DFT results

When HNMe2 adsorbed on a free monolayer of WSe2 (coverage 0.66 × 10¹⁴ cm⁻², molecular state) is calculated with RPBE-D3//r²SCAN+rVV10 (remark: not checked against measurements), the adsorption energy (negative if bound) is -0.39 eV.
When c-C(CH)CH(O)CHCCCH/Ru(10-11) is calculated with rev-vdW-DF2, the net Bader charge on the adsorbate is -1.48 e, the work function change on adsorption (one adsorbate per 0.93 nm²) is -0.47 eV and the highest harmonic wavenumber of the adsorbate is 3045 cm-1.
We ran RPBE//r²SCAN+rVV10 on the removal of one surface atom as AlCl3(g) on initially clean amorphous Al2O3 with 2.7 O atoms per nm² each replaced by 2 Cl (cell area 1.11 nm²) (remark: not checked against measurements; a rebuilt layer, which a real surface needn't reach; an upper bound; one patch of a glass that a learned potential made) and found that its removal energy (at the easiest site found, with any ligands taken from the surface) is 2.82 eV.
When Hf0.5Zr0.5O2 (polar orthorhombic Pca2₁) doped with Mg on 3.12% of the cation sublattice and charge-balanced by vacancies on 1.56% of O sites (zero external stress, single Zr16Hf15MgO63 SQS cell, concerted ferroelectric switching via tetragonal geometry) is calculated with DFT (PBEsol) (remark: not checked against measurements), the switching barrier is 45.9 meV per formula unit, the energy of the reversed state relative to the start, with the dopants left in place is 9.3 meV per formula unit and the spontaneous polarization (half the charge switched along c) is 50.3 μC/cm².
When the initial uptake of bis(ethylcyclopentadienyl)ruthenium after the inhibitor hexamethyldisilazane (100 Pa; a full layer wherever it stays) on bare Cu(111) surface versus a methylated amorphous SiO2 surface used to model SiOCH, with 2.8 Si-CH3 and 1.4 OH per nm² (precursor partial pressure 10 Pa) is calculated with transition-state theory on r²SCAN+rVV10 (no better than guessing on published processes) (remark: this method missed its lab check on sticking probabilities; first steps on ideal surfaces, not a film's selectivity; one patch of a glass that a learned potential made; the limits are for a further step that takes 1 s or no time; the slab may have a lower form; this approach missed its lab check on selectivity; uptake on Cu(111) may be too high), the lower limit of log10 of the uptake rate on Cu(111) over that on SiOCH (150 °C) is 27.3 and the upper limit of log10 of the uptake rate on Cu(111) over that on SiOCH (150 °C) is 29.7.
When one hafnium atom on an unsupported 1T-phase SnS2 monolayer with one sulfur vacancy on the upper side is calculated with r²SCAN+rVV10 (remark: this method missed its lab check; may not be converged; the highest hop lies on one face, not in the crossing), the energy relative to the free atom (at the transition state for passing through) is -6.15 eV, the energy relative to bulk Hf (at the transition state for passing through) is 0.54 eV and the energy relative to an adatom on the pristine sheet (at the transition state for passing through) is 0.46 eV.
We ran DD-PBE0 on HSE06 geometries on a complex of an interstitial Co atom and Al at a substitutional site (Co_i–Al_Si) in Si (charge 0, spin 1, about C3v symmetry, nucleus: Si with 3 Si at 2.35 Å, 1 Al at 2.47 Å and 1 Co at 2.70 Å, 2.7 Å from the atom with the most spin, mean of 3 alike) (remark: the isotropic part lacks core polarization) and found that its isotropic ²⁹Si hyperfine coupling a is -18.7 MHz and its axial ²⁹Si hyperfine coupling b (A∥ = a + 2b) is -1.84 MHz.
When a Hf-site vacancy (V_Hf) in m-HfO2 (charge +1, spin 1/2, about C1 symmetry, nucleus: Hf with 7 O at 2.03 to 2.19 Å, 2.18 Å from the atom with the most spin) is calculated with HSE06 hybrid DFT (remark: a lower, rearranged state exists; the state is in doubt; the isotropic part lacks core polarization), the isotropic ¹⁷⁷Hf hyperfine coupling a is -22.6 MHz and the axial ¹⁷⁷Hf hyperfine coupling b (A∥ = a + 2b) is -0.70 MHz.
We ran r2SCAN meta-GGA on an O atom (bonded to 3 In and 1 Ga at 1.86 to 2.35 Å) in amorphous InGaO_x (In/Ga = 1/1) (sample 4, generated by quenching, no defect introduced) (remark: such values missed their lab check; a learned potential made the glass) and found that its quadrupole coupling C_Q of ¹⁷O is 4.00 MHz and its field-gradient asymmetry η is 0.66.
When HfO2 (polar orthorhombic Pca2₁) doped with Y on 6.25% of the cation sublattice and charge-balanced by vacancies on 1.56% of O sites ((001) film, εxx = εyy = -3%, single SQS cell (Hf30Y2O63)) is calculated with r2SCAN meta-GGA (remark: not checked against measurements), the mean static permittivity (at fixed strain) is 19.8, the static permittivity normal to the film (at fixed strain) is 21.9, the mean optical permittivity is 4.67, the static permittivity along the long axis a (at fixed strain) is 17.3, the static permittivity along b (at fixed strain) is 20.2 and the static permittivity along the polar axis c (at fixed strain) is 21.9.
We ran unimolecular rate theory on ωB97M-V//PBE0-D3(BJ) on gaseous cyclo[CH(CH2CH3)CH2CH2CH2CH2] (10 Pa in 100 Pa of N2) (remark: this method missed its lab check on main-group rates; faster routes may be missing) and found that its log10 of an upper bound on the total one-step unimolecular decomposition rate in s⁻¹ (100 °C) is -29.3, its log10 of an upper bound on the total one-step unimolecular decomposition rate in s⁻¹ (200 °C) is -18.8, its log10 of an upper bound on the total one-step unimolecular decomposition rate in s⁻¹ (300 °C) is -11.9, its log10 of an upper bound on the total one-step unimolecular decomposition rate in s⁻¹ (400 °C) is -7.1 and its temperature at which an upper bound on the total one-step unimolecular decomposition rate reaches 0.01 s⁻¹ is 555 °C.
When an O atom (in a molecule with no bond to the surface; bonded to C; accepting an H bond from O) of intact adsorbed EtCOOH on am-SiO2 with a surface OH concentration of 4.1 per nm² (surface coverage 0.69 nm⁻²) is calculated with r²SCAN on r²SCAN+rVV10 geometries (remark: one small patch, and a learned potential made the glass; the surface is metastable, as it has a lower form), the Bader charge of O (ground state) is -1.25 e, the Bader charge of O (with the core hole, counting its charge) is -0.70 e and the adsorbate's gain of Bader electrons with the core hole (which overstates the charge transfer) is 0.09.
When gaseous HfOF (name: fluorooxohafnium) is calculated with ωB97M-V//ωB97X-D3(BJ), the Hf 6s share of the extra electron's orbital in the relaxed anion is 71 %, the Hf 5d share of the extra electron's orbital in the relaxed anion is 14 %, the share of the extra electron's orbital in the relaxed anion that lies outside the free atoms' occupied shells is 12 % and the root-mean-square radius of the extra electron's orbital in the relaxed anion is 2.1 Å.
When Ru_i migration in cubic CoSi2 (Fm-3m, cubic) is calculated with r2SCAN meta-GGA (remark: not checked against measurements), the migration barrier (in all three dimensions) is 2.60 eV and the solution energy at the highest saddle (against bulk Ru) is 2.16 eV.
We ran PBE0-D3(BJ) on the gas-phase reaction Al(EtCp)(CH3)2 → Al(cyclo[C(CH2CH2)CHCHCHCH])(CH3) + CH4 and found that its magnitude of the transition state's imaginary frequency is 1445 cm-1, its C-H distance in the transition state (breaking bond) is 1.532 Å, its Al-C distance in the transition state (breaking bond) is 2.172 Å and its C-H distance in the transition state (forming bond) is 1.425 Å.
We ran detailed balance with unit sticking on rev-vdW-DF2 on WBr5 adsorbed on Si-terminated tetragonal WSi2(112) (remark: this method missed its lab check on binding energies) and found that its log10 of the desorption rate constant in s⁻¹ (200 °C) is -17.2, its log10 of the desorption rate constant in s⁻¹ (300 °C) is -11.1 and its log10 of the desorption rate constant in s⁻¹ (400 °C) is -6.8.